Computed values

| formula | space group | system | method | result |
|---|---|---|---|---|
| Hf₃SSe₅ | R3 | +0.5% biaxial strain in the (0001) plane | r2SCAN+D3(BJ) | E_strain 0.523 meV/atom; average of the two in-plane principal stresses (tension taken as positive) 0.752 GPa |
| TiSiO₄ | P2 | -3.6% uniaxial strain along [010], other dimensions held | SevenNet-0 (machine-learned potential) | E_strain 7.056 meV/atom; σ (uniaxial, tension positive) -3.425 GPa |
| SnPbGe₂ (tin lead germanide) | P4̄m2 | -1.5% biaxial strain in the (110) plane, other dimensions held | PW91 | E_strain 3.885 meV/atom; average of the two in-plane principal stresses (tension taken as positive) -1.408 GPa |
| Li₂SrTa₂O₇ (lithium strontium tantalum oxide) | I4/mmm | -1.2% biaxial strain in the (001) plane | DFT (PBE) | E_strain 3.918 meV/atom; average of the two in-plane principal stresses (tension taken as positive) -4.343 GPa |
| ordered Al₀.₅Ga₀.₅F₃ | R3̄ | +1.5% biaxial strain in the (0001) plane | DFT (PBE) | E_strain 0.138 meV/atom; average of the two in-plane principal stresses (tension taken as positive) 0.787 GPa |
| ordered RuGe₀.₇₅Si₀.₂₅ | R3 | +2% biaxial strain in the (0001) plane | DFT (PBEsol) | E_strain 13.09 meV/atom; average of the two in-plane principal stresses (tension taken as positive) 7.766 GPa |
| ordered BaZr₀.₅Ti₀.₅O₃ | P4/mmm | -1% uniaxial strain along [110] | PET-MAD-S 1.6 (machine-learned potential) | E_strain 1.077 meV/atom; σ (uniaxial, tension positive) -2.542 GPa |
| α-quartz SiO₂ | - | +2.4% biaxial strain in the (10-10) plane | vdW-DF-cx | E_strain 4.738 meV/atom; average of the two in-plane principal stresses (tension taken as positive) 2.634 GPa |
| GeSi₂N₄ | Pm | -3% uniaxial strain along [010] | PET-OMAD-S (machine-learned potential) | E_strain 13.73 meV/atom; σ (uniaxial, tension positive) -13.48 GPa |
| LaBiAl₂O₆ (lanthanum bismuth aluminum oxide) | R32 | +3% biaxial strain in the (0001) plane, other dimensions held | DFT (PBEsol) | E_strain 26.92 meV/atom; average of the two in-plane principal stresses (tension taken as positive) 12.75 GPa |
| InGa6AlN8 | P-42m | -1.2% biaxial strain in the (001) plane | GFN1-xTB (tight binding) | E_strain 1.661 meV/atom; average of the two in-plane principal stresses (tension taken as positive) -1.695 GPa |
| RuNbLaKO₆ | F4̄3m | +3% uniaxial strain along [111] | SevenNet-l3i5 (machine-learned potential) | E_strain -4.097 meV/atom; σ (uniaxial, tension positive) 1.672 GPa |
| NaIO₂F₂ | Cmcm | +2.4% biaxial strain in the (010) plane, other dimensions held | DFT (PBEsol) | E_strain 3.630 meV/atom; average of the two in-plane principal stresses (tension taken as positive) 1.879 GPa |
| epsilon-FeSi | P213 | +1% biaxial strain in the (111) plane | DFT (PBE) | E_strain 3.084 meV/atom; average of the two in-plane principal stresses (tension taken as positive) 4.505 GPa |
| AlAgSSe | R3m | -1.5% biaxial strain in the (0001) plane | DFT (PBEsol) | E_strain 2.966 meV/atom; average of the two in-plane principal stresses (tension taken as positive) -1.338 GPa |
| ordered SrHf₀.₅Ti₀.₅O₃ | I4/m | +3% biaxial strain in the (001) plane | DFT (PBEsol) | E_strain 20.68 meV/atom; average of the two in-plane principal stresses (tension taken as positive) 8.698 GPa |
| ordered Cd₀.₄Hg₀.₂Zn₀.₄S | Cm | +1% uniaxial strain along [010] | DFT (PBE) | E_strain 0.386 meV/atom; σ (uniaxial, tension positive) 0.590 GPa |
| ZnCd₂SSe₂ | Cm | -2% biaxial strain in the (100) plane | r2SCAN meta-GGA | E_strain 5.256 meV/atom; average of the two in-plane principal stresses (tension taken as positive) -1.549 GPa |
| Ag₃CdNiSe₄ (silver cadmium nickel selenide) | P4̄3m | -0.5% uniaxial strain along [001] | PET-OMat-S (machine-learned potential) | E_strain 0.003 meV/atom; σ (uniaxial, tension positive) -0.026 GPa |
| ordered In₀.₅Ga₀.₅P₀.₅As₀.₅ | P3m1 | +1% biaxial strain in the (0001) plane | GFN1-xTB (tight binding) | E_strain 1.836 meV/atom; average of the two in-plane principal stresses (tension taken as positive) 1.185 GPa |
| Mg₅Zn₂O₇ (magnesium zinc oxide) | R3̄m | +1.5% uniaxial strain along [11-20] | rigid-ion Morse (force field) | E_strain 1.677 meV/atom; σ (uniaxial, tension positive) 3.776 GPa |
| InGaO3 | R32 | -1.5% biaxial strain in the (10-10) plane | DFT (PBE) | E_strain 4.642 meV/atom; average of the two in-plane principal stresses (tension taken as positive) -4.061 GPa |
| Ga₂AlP₃ (gallium aluminum phosphide) | I4̄m2 | -1.6% biaxial strain in the (001) plane | r2SCAN meta-GGA | E_strain 5.089 meV/atom; average of the two in-plane principal stresses (tension taken as positive) -2.461 GPa |
| ordered Sn₀.₅Si₀.₅O₂ | P2 | -1.6% biaxial strain in the (100) plane | DFT (PBE) | E_strain 1.790 meV/atom; average of the two in-plane principal stresses (tension taken as positive) -0.951 GPa |